First-principles data

Rh (fcc) sigma-9 (221)[1-10] symmetric tilt boundary containing Al, replacing rhodium 2.4 Å from the grain-boundary plane, one solute atom for every 0.87 nm²; r²SCAN (remark: this method missed its lab check); segregation energy from substitutional solution in bulk rhodium (negative when the solute is bound): 0.08 eV